{"compound": "Sr₂Pd₄P₃", "space_group": "I-4m2, #119", "method": "r²SCAN+rVV10", "electronic density of states near the Fermi level (within about 0.2 eV) [states/eV per atom]": 0.447}